| Compound | Symmetry | Functional | Remark | Highest phonon wavenumber at q = 0 (without LO–TO splitting) [cm^-1] |
|---|---|---|---|---|
| CGePb2 | No. 156 | PBEsol | without LO-TO splitting | 437 |